Calculations on the reaction COH* → OH* + C* on Ru/Si-terminated CsCl-type RuSi(110) with harmonic transition-state theory on r2SCAN+rVV10//rev-vdW-DF2 (remark: the same calculation in rev-vdW-DF2 missed its lab check on barriers; the surface itself rearranges; a lower minimum than the products' lies just after the saddle) yield a log10 of the reverse rate coefficient in s⁻¹ per surface site at 300 °C, for unit coverages of the reacting species of -0.6.
Calculations on an Ir atom occupying a Si lattice site (Ir$_{Si}$) in 4H-SiC (4H, hexagonal silicon site, +1 charge state, defect density 1e20 cm⁻³, electron-phonon scattering neglected, isotropic average) with PBEsol (partly with r2SCAN force constants) + T-matrix and Boltzmann transport (remark: the same calculation in r2SCAN missed its lab check on dopants that give free carriers; the defect's scattering is probably a little low; from a small supercell, whose images affect the defect strongly; the force constants are rough) yield a κ$_L$ reduction at room temperature of 69 % and a defect-induced thermal resistivity at room temperature of 5.3 m K/kW.